First-principles data

[r²SCAN] TaNbAsP (010) surface (Imm2, #44), thickness t = 5.1 Å: surface formation energy = 2.70 J/m2
[GGA-PBEsol] AuAg₃ (Pmmn, #59): average DOS within approximately ±0.2 eV of the Fermi level = 0.242 states/eV per atom